Simulation summary

1. VAuB(010) [Cmcm, No. 63]: the study of adsorption in HSE06 (starting from r2SCAN's structures) hydrogen adsorption energy calculated with the HSE06 hybrid functional -0.36 eV
2. Ba2Nb4O7 [I4/mmm, No. 139]: GGA-PBEsol formation energy -2.56 eV atom⁻¹
3. MnCoPdSn [F-43m, No. 216]: r²SCAN bulk modulus B 143 GPa
4. Sr2Ir3O8 [P4132, No. 213]: r2SCAN+rVV10 bulk modulus B 101 GPa
5. ordered Ba0.25Sr0.75Al2 [Pmm2, No. 25]: r²SCAN bulk modulus B 45 GPa
6. ZrVZn4(10-11) [P63mc, No. 186]: r²SCAN γ_surf 1.81 J m-2
7. FeCo2B(001) [Pnma, No. 62]: r²SCAN γ_surf 2.66 J m-2
8. Ag2MgO2 [R-3m, No. 166]: r²SCAN mean atomic volume 12.2 Å³ per atom